According to r2SCAN meta-GGA, BaBeO2 in R-3c has an enthalpy of formation of -2.90 eV atom⁻¹.
According to r2SCAN meta-GGA, Ca4Y2GeSe5 in C2/m has an enthalpy of formation of -2.01 eV atom⁻¹.